Computed values

We ran r2SCAN on the Ru-Ti pair (Ru on Cu's site and Ti on Cu's site) in Cu (space group Fm-3m) (108-site supercell, 4.40 Å apart, on lattice sites 4.37 Å apart, sharing 2 host neighbours) and found that its magnetic moment on the Ru atom is 0.00 Bohr magnetons and its magnetic moment on the Ti atom is 0.00 Bohr magnetons.